First-principles data

compound	case	method	remark	lowest single-hop migration barrier of Cl, charge +1 [eV]
amorphous InGaZnO4 with one O atom replaced by Cl	site-averaged value	HSE06 hybrid DFT	a learned potential made the glass; not checked against measurements; a lower hop is often missed; one hop doesn't show how mobile it is	1.85